crystal, space group, system, theory, cell volume per atom [Å³ per atom]
AlCuN, P4/nmm, at 12 GPa, r2SCAN, 9
SrCu2O3, "Cmmm, orthorhombic", at a pressure of 10 GPa, HSE06, 12
LiAg3HfSe4, "P-43m, cubic", -, r2SCAN, 26
Ti3ZnAl2, "Cmmm, orthorhombic", -, r2SCAN+SOC, 16